Simulation summary

| compound | case | functional | remark | ΔE_inc (negative if favourable) [eV] |
|---|---|---|---|---|
| adsorbate-free Si(001)-(2×1) | reaction Ge (adatom) + Si (top layer) → Ge (top layer) + Si (adatom) (incorporation of an adatom), A = 2.36 nm² per surface cell | RPBE//r2SCAN+rVV10 | not checked against measurements | 0.06 |
| clean GaN(11-20) | reaction Zn (adatom) + Ga (top layer) → Zn (top layer) + Ga (adatom) (incorporation of an adatom), 1.14 nm² cell | ωB97M-V//r2SCAN+rVV10 | not checked against measurements | 0.25 |
| clean Si(001)-2×1 at an in-plane strain of −1.5% | reaction Sn (adatom) + Si (top layer) → Sn (top layer) + Si (adatom) (incorporation of an adatom), A = 2.29 nm² per surface cell | rev-vdW-DF2//r2SCAN+rVV10 | not checked against measurements | 0.25 |
| clean Si(001)-2×1 at an in-plane strain of −3.0% | reaction Al (adatom) + Si (top layer) → Al (top layer) + Si (adatom) (incorporation of an adatom), A = 2.22 nm² per surface cell | HSE06-D3(BJ)//r2SCAN+rVV10 | not checked against measurements; includes a rearrangement of the surface | 0.00 |
| clean InN(11-20) | reaction Ga (adatom) + In (top layer) → Ga (top layer) + In (adatom) (incorporation of an adatom), 1.40 nm² cell | r2SCAN+rVV10 | not checked against measurements; includes a rearrangement of the surface | -1.42 |
| clean Si(001)-2×1 terminated by a monolayer of Sb | reaction Ge (adatom) + Sb (top layer) → Ge (top layer) + Sb (adatom) (incorporation of an adatom), A = 2.36 nm² per surface cell | r2SCAN+rVV10 | not checked against measurements; includes a rearrangement of the surface | 0.12 |
| clean Si(001)-2×1, strained by +3.0% in its plane | reaction As (adatom) + Si (top layer) → As (top layer) + Si (adatom) (incorporation of an adatom), 2.51 nm² cell | RPBE//r2SCAN+rVV10 | not checked against measurements; a bare dimer is flat rather than buckled in some state; on this stretched face a flat dimer may be lower | -0.24 |
| clean Si(001)-2×1 terminated by a monolayer of Ge | reaction P (adatom) + Ge (top layer) → P (top layer) + Ge (adatom) (incorporation of an adatom), A = 2.36 nm² per surface cell | rev-vdW-DF2//r2SCAN+rVV10 | not checked against measurements | -0.57 |